cubic ruthenium monosilicide (RuSi) (Pm-3m), vacancy-mediated In diffusion, on the Si sublattice, in a pair with one Si vacancy by r²SCAN (remark: not checked against measurements) → solute-vacancy binding energy (positive if they attract) 0.05 eV
cubic zirconium(III) nitride (ZrN) (Fm-3m), vacancy-mediated Hf diffusion, on the Zr sublattice, in a pair with one Zr vacancy by r²SCAN (remark: not checked against measurements) → solute-vacancy binding energy (positive if they attract) 0.06 eV
hexagonal molybdenum monocarbide (MoC) (P-6m2), vacancy-mediated Ag diffusion, on the C sublattice, in a pair with one C vacancy by RPBE on r2SCAN geometries (remark: not checked against measurements; the host rearranges differently round the pair and the lone vacancy) → solute-vacancy binding energy (positive if they attract) 0.68 eV
hexagonal vanadium(III) nitride (VN) (P-6m2), vacancy-mediated K diffusion, substituting for V, as a complex with a vacant V site by RPBE on r2SCAN geometries (remark: not checked against measurements; a structure wasn't relaxed in its final electronic state) → solute-vacancy binding energy (positive if they attract) 1.18 eV
hexagonal AlTi2C (P6_3/mmc), vacancy-mediated Sc diffusion, on the Al sublattice, in a pair with one Al vacancy by optB86b-vdW on r2SCAN geometries (remark: not checked against measurements; a structure wasn't relaxed in its final electronic state) → solute-vacancy binding energy (positive if they attract) 0.00 eV
Ni2Al3 (P-3m1), Co migration by the vacancy mechanism, on Ni's site, paired with a vacancy of Ni by PBEsol on r2SCAN geometries (remark: not checked against measurements) → solute-vacancy binding energy (positive if they attract) 0.03 eV
orthorhombic molybdenum hemicarbide (Mo2C) (Pbcn), vacancy-mediated Mg diffusion, on the Mo site, paired with a V_Mo, axes a < c < b by RPBE on r2SCAN geometries (remark: not checked against measurements) → solute-vacancy binding energy (positive if they attract) 0.22 eV
cubic ruthenium monoaluminide (RuAl) (Pm-3m), vacancy-mediated Re diffusion, starting from an Re_Ru–V_Ru pair, whose minimum-energy arrangement puts Re on the Al sublattice by RPBE on r2SCAN geometries (remark: not checked against measurements; the host rearranges differently round the pair and the lone vacancy) → solute-vacancy binding energy (positive if they attract) 0.15 eV
Mo3Si (Pm-3n), Ge migration by the vacancy mechanism, on Mo's site, paired with a vacancy of Mo by r²SCAN (remark: not checked against measurements) → solute-vacancy binding energy (positive if they attract) 0.56 eV
NbSi2 (P6222), V migration by the vacancy mechanism, on Nb's site, paired with a vacancy of Nb by RPBE on r2SCAN geometries (remark: not checked against measurements) → solute-vacancy binding energy (positive if they attract) 0.08 eV
hexagonal vanadium aluminium carbide (V2AlC) (P6_3/mmc), vacancy-mediated Ta diffusion, on the Al sublattice, in a pair with one Al vacancy by optB86b-vdW on r2SCAN geometries (remark: not checked against measurements) → solute-vacancy binding energy (positive if they attract) 0.00 eV
W2C (P-31m), Sb migration by the vacancy mechanism, on W's site, paired with a vacancy of W by PBEsol on r2SCAN geometries (remark: not checked against measurements; the host rearranges differently round the pair and the lone vacancy) → solute-vacancy binding energy (positive if they attract) 1.84 eV
Mo3Al (Pm-3n), Co migration by the vacancy mechanism, on Mo's site, paired with a vacancy of Mo by r²SCAN (remark: not checked against measurements) → solute-vacancy binding energy (positive if they attract) 0.37 eV
hexagonal tantalum(III) nitride (TaN) (P-62m), vacancy-mediated Be diffusion, on the Ta sublattice, in a pair with one Ta vacancy by PBEsol on r2SCAN geometries (remark: not checked against measurements; may not be converged with the cell's size) → solute-vacancy binding energy (positive if they attract) 0.22 eV
NbC (Fm-3m), Au migration by the vacancy mechanism, on C's site, paired with a vacancy of C by optB86b-vdW on r2SCAN geometries (remark: not checked against measurements) → solute-vacancy binding energy (positive if they attract) 0.01 eV
cubic nickel disilicide (NiSi2) (Fm-3m), vacancy-mediated Cu diffusion, on the Ni sublattice, in a pair with one Ni vacancy by r²SCAN (remark: not checked against measurements) → solute-vacancy binding energy (positive if they attract) 0.12 eV
cubic hafnium(III) nitride (HfN) (Fm-3m), vacancy-mediated Nb diffusion, on the Hf sublattice, in a pair with one Hf vacancy by PBEsol on r2SCAN geometries (remark: not checked against measurements) → solute-vacancy binding energy (positive if they attract) 0.05 eV
RuTi (Pm-3m), K migration by the vacancy mechanism, on Ru's site, paired with a vacancy of Ru by r²SCAN (remark: not checked against measurements) → solute-vacancy binding energy (positive if they attract) 0.83 eV
cubic rhodium aluminide (RhAl) (Pm-3m), vacancy-mediated Y diffusion, on the Rh sublattice, in a pair with one Rh vacancy by PBEsol on r2SCAN geometries (remark: not checked against measurements; may not be converged with the cell's size) → solute-vacancy binding energy (positive if they attract) 0.36 eV
hexagonal tungsten monocarbide (WC) (P-6m2), vacancy-mediated Be diffusion, on the W sublattice, in a pair with one W vacancy by optB86b-vdW on r2SCAN geometries (remark: not checked against measurements; may not be converged with the cell's size; the host rearranges differently round the pair and the lone vacancy) → solute-vacancy binding energy (positive if they attract) 0.99 eV
hexagonal hafnium diboride (HfB2) (P6/mmm), vacancy-mediated Ca diffusion, on the Hf sublattice, in a pair with one Hf vacancy by r²SCAN (remark: not checked against measurements; may not be converged with the cell's size) → solute-vacancy binding energy (positive if they attract) -0.40 eV
Nb4N3 (I4/mmm), Ag migration by the vacancy mechanism, on Nb's site, paired with a vacancy of Nb by optB86b-vdW on r2SCAN geometries (remark: not checked against measurements) → solute-vacancy binding energy (positive if they attract) 0.35 eV
hexagonal molybdenum monophosphide (MoP) (P-6m2), vacancy-mediated Pt diffusion, on the P sublattice, in a pair with one P vacancy by optB86b-vdW on r2SCAN geometries (remark: not checked against measurements) → solute-vacancy binding energy (positive if they attract) 0.15 eV
trigonal niobium subnitride (Nb2N) (P-31m), vacancy-mediated Pd diffusion, on the Nb sublattice, in a pair with one Nb vacancy by RPBE on r2SCAN geometries (remark: not checked against measurements) → solute-vacancy binding energy (positive if they attract) 0.25 eV
Ta2AlC (P63/mmc), Sb migration by the vacancy mechanism, on Al's site, paired with a vacancy of Al by optB86b-vdW on r2SCAN geometries (remark: not checked against measurements) → solute-vacancy binding energy (positive if they attract) 0.45 eV
orthorhombic dinickel silicide (Ni2Si) (Pnma), vacancy-mediated Ta diffusion, replacing nickel, paired with a nickel vacancy, b the shortest and c the longest axis by r²SCAN (remark: not checked against measurements) → solute-vacancy binding energy (positive if they attract) 0.30 eV
hexagonal niobium(III) nitride (NbN) (P-6m2), vacancy-mediated Be diffusion, on the Nb sublattice, in a pair with one Nb vacancy by r²SCAN (remark: not checked against measurements) → solute-vacancy binding energy (positive if they attract) 1.39 eV
cubic gold dialuminide (AuAl2) (Fm-3m), vacancy-mediated Ga diffusion, on the Al sublattice, in a pair with one Al vacancy by r²SCAN (remark: not checked against measurements) → solute-vacancy binding energy (positive if they attract) 0.09 eV
NbAl3 (I4/mmm), Sc migration by the vacancy mechanism, on Al's site, paired with a vacancy of Al by PBEsol on r2SCAN geometries (remark: not checked against measurements) → solute-vacancy binding energy (positive if they attract) 0.01 eV
ScAl (Pm-3m), Fe migration by the vacancy mechanism, on Al's site, paired with a vacancy of Al by optB86b-vdW on r2SCAN geometries (remark: not checked against measurements) → solute-vacancy binding energy (positive if they attract) 0.12 eV
orthorhombic molybdenum mononitride (MoN) (Pnma), vacancy-mediated Mg diffusion, on the Mo site, paired with a V_Mo, axes b < c < a by RPBE on r2SCAN geometries (remark: not checked against measurements; the perfect host can distort, which makes this less sure; a structure wasn't relaxed in its final electronic state) → solute-vacancy binding energy (positive if they attract) 0.36 eV
orthorhombic rhodium monosilicide (RhSi) (Pnma), vacancy-mediated Cr diffusion, replacing rhodium, paired with a rhodium vacancy, b the shortest and c the longest axis by r²SCAN (remark: not checked against measurements) → solute-vacancy binding energy (positive if they attract) 0.19 eV